{"formula": "CuAuCrO5", "sg": "P21/m", "xc": "r2SCAN+U", "largest atomic moment [μB]": 0.62, "magnetisation [T]": 0.00, "size of the spin polarisation at Fermi level [%]": 0.00, "lead of parallel spins over the best other order [meV per magnetic atom]": -6}
{"formula": "Cr2Ge3Sn2Ti4", "sg": "Ibam, orthorhombic", "xc": "r²SCAN", "largest atomic moment [μB]": 2.76, "magnetisation [T]": 0.00, "size of the spin polarisation at Fermi level [%]": 0.00, "lead of parallel spins over the best other order [meV per magnetic atom]": -146}
{"formula": "Co10Ni2Pd4N3", "sg": "I4/mmm", "xc": "r²SCAN", "largest atomic moment [μB]": 1.99, "magnetisation [T]": 1.16, "size of the spin polarisation at Fermi level [%]": 88, "lead of parallel spins over the best other order [meV per magnetic atom]": 67}
{"formula": "CoF6Nb", "sg": "R-3, rhombohedral", "xc": "r2SCAN+U+rVV10", "remark": "the magnetic order is undecided", "largest atomic moment [μB]": 2.62, "magnetisation [T]": 0.00, "lead of parallel spins over the best other order [meV per magnetic atom]": -1}
{"formula": "CoPt2Te4", "sg": "P-3m1, trigonal", "xc": "r2SCAN+rVV10", "remark": "the magnetic order is undecided", "largest atomic moment [μB]": 2.21, "magnetisation [T]": 0.12, "size of the spin polarisation at Fermi level [%]": 11, "lead of parallel spins over the best other order [meV per magnetic atom]": 1}
{"formula": "Ag4MnO3S", "sg": "P1, triclinic", "xc": "r2SCAN+rVV10", "largest atomic moment [μB]": 4.23, "magnetisation [T]": 0.00, "size of the spin polarisation at Fermi level [%]": 0.00, "lead of parallel spins over the best other order [meV per magnetic atom]": -32}
{"formula": "V2O3", "sg": "Ibca", "xc": "r2SCAN+U", "remark": "the magnetic order is undecided", "largest atomic moment [μB]": 1.54, "magnetisation [T]": 0.00, "lead of parallel spins over the best other order [meV per magnetic atom]": -1, "experiment": "V2O3 (monoclinic, C2/c): ordered moment 1.2 μB (for V, low-temperature insulating phase)"}
{"formula": "MgNi4S5", "sg": "C222_1, orthorhombic", "xc": "r2SCAN+rVV10", "largest atomic moment [μB]": 1.29, "magnetisation [T]": 0.00}